zinc–iodine neutral-atom pair in isolation, lowest electronic state found, relative to the separated-atom limit by scalar-relativistic CCSD(T) (remark: not checked against measurements) -> interaction energy ΔE_int at 1.3 Å 44.47 eV, interaction energy ΔE_int at 1.4 Å 28.96 eV, interaction energy ΔE_int at 1.5 Å 18.70 eV, interaction energy ΔE_int at 1.6 Å 11.82 eV, interaction energy ΔE_int at 1.8 Å 4.063 eV, interaction energy ΔE_int at 2 Å 0.613 eV
silver–hafnium neutral-atom pair in isolation, lowest electronic state found, relative to the separated-atom limit by scalar-relativistic ωB97M-V (remark: not checked against measurements; lacks spin-orbit coupling, which matters here) -> interaction energy ΔE_int at 1.1 Å 149.4 eV, interaction energy ΔE_int at 1.2 Å 95.07 eV, interaction energy ΔE_int at 1.3 Å 61.03 eV, interaction energy ΔE_int at 1.4 Å 39.25 eV, interaction energy ΔE_int at 1.5 Å 25.32 eV, interaction energy ΔE_int at 1.6 Å 16.36 eV
nitrogen–antimony neutral-atom pair in isolation, lowest electronic state found, relative to the separated-atom limit by scalar-relativistic LDA (remark: not checked against measurements) -> interaction energy ΔE_int at 0.15 Å 11621.4 eV, interaction energy ΔE_int at 0.2 Å 6741.2 eV, interaction energy ΔE_int at 0.25 Å 4174.9 eV, interaction energy ΔE_int at 0.3 Å 2737.5 eV, interaction energy ΔE_int at 0.35 Å 1895.0 eV, interaction energy ΔE_int at 0.4 Å 1368.0 eV
oxygen–barium neutral-atom pair in isolation, lowest electronic state found, relative to the separated-atom limit by scalar-relativistic MP2 (remark: not checked against measurements) -> interaction energy ΔE_int at 0.5 Å 872.0 eV, interaction energy ΔE_int at 0.6 Å 499.1 eV, interaction energy ΔE_int at 0.7 Å 305.2 eV, interaction energy ΔE_int at 0.8 Å 190.0 eV, interaction energy ΔE_int at 0.9 Å 114.7 eV, interaction energy ΔE_int at 1 Å 66.66 eV
an isolated pair of neutral Sr and Tc atoms, lowest electronic state found, relative to the separate atoms by scalar-relativistic r²SCAN (remark: not checked against measurements; r2SCAN's free Tc atom has a configuration that isn't the lowest in CCSD(T)) -> interaction energy ΔE_int at 1.6 Å 10.75 eV, interaction energy ΔE_int at 1.8 Å 3.372 eV, interaction energy ΔE_int at 2 Å 0.602 eV, interaction energy ΔE_int at 2.2 Å -0.543 eV, interaction energy ΔE_int at 2.4 Å -1.021 eV
chlorine–ruthenium neutral-atom pair in isolation, lowest electronic state found, relative to the separated-atom limit by scalar-relativistic MP2 (remark: not checked against measurements; less sure, as one determinant describes the pair poorly) -> interaction energy ΔE_int at 0.3 Å 5328.9 eV
yttrium–rhodium neutral-atom pair in isolation, lowest electronic state found, relative to the separated-atom limit by scalar-relativistic MP2 (remark: not checked against measurements; less sure, as one determinant describes the pair poorly) -> interaction energy ΔE_int at 0.6 Å 1439.2 eV, interaction energy ΔE_int at 1.4 Å 19.30 eV
an isolated pair of neutral Cl and Xe atoms, lowest electronic state found, relative to the separate atoms by scalar-relativistic MP2 (remark: not checked against measurements) -> interaction energy ΔE_int at 2.6 Å 0.260 eV, interaction energy ΔE_int at 2.8 Å 0.078 eV